Computed values

According to HSE, diffusion of the As interstitial or interstitialcy along the Σ5 (310)[001] symmetric tilt grain boundary in diamond-cubic Si (net charge 0 e) (remark: not checked against measurements) has a segregation energy with respect to the identical defect in bulk silicon (negative = favourable) of -1.52 eV. At the harmonic transition-state theory on RPBE//rev-vdW-DF2 level, the elementary step CH₃C(CH)OH* + * → CH₂C(CH)OH* + H* on Ru(101̄1) shows a base-10 logarithm of the forward reaction rate constant in s⁻¹ at 200 °C of 5.7, a base-10 logarithm of the forward reaction rate constant in s⁻¹ at 300 °C of 6.9, a base-10 logarithm of the forward reaction rate constant in s⁻¹ at 400 °C of 7.8 and a log₁₀(k_−1/s⁻¹), reverse step, per site with θ = 1 for each reacting adsorbate, T = 300 °C of 3.4. At the PBEsol ΔSCF on r²SCAN geometries level, the Cl–N complex (Cl_S–N_S) in 2H-tungsten disulfide [P6₃/mmc] (2H polytype, at the measured lattice, charge 0, atom: W with 1 N at 2.01 Å, 4 S at 2.39 to 2.40 Å and 1 Cl at 2.52 Å, 2.0 Å from the defect) (remark: such values missed their lab check, which had only other elements) shows a W 4f core-electron binding energy shift (ΔCEBE) relative to the pristine lattice of 0.25 eV. At the r²SCAN-D4/SMD//B3LYP-D4 level, the aqueous cleavage of the Zn-O bond of Zn(OH)(H2O)2-OZn(OH)(H2O)2 (a cluster model of an oxide of In, Ga, Zn or Sn, such as IGZO or ITO) by water (hydrolytic cleavage in neat water with 3 additional explicit waters) (remark: this method missed its lab check; the metal has fewer neighbors than in many solids, so may react far more easily than its film; the metal may hold too few waters; ωB97M-V's barriers on metals are below measured ones; forms with a further bridge, which can be much lower, were left out) shows an activation free energy at 25 °C (largest rise from the reactants or any earlier minimum) of 36.0 kJ/mol and a log10 of the Eyring rate constant per bond (s⁻¹) in pure water at 25 °C of 6.5.